compound	space group	method	energy of mixing from BiS2 and SbS2 in the C2/m structure [meV/atom]
BiSbS₄	Cm	HSE06+D3	4.479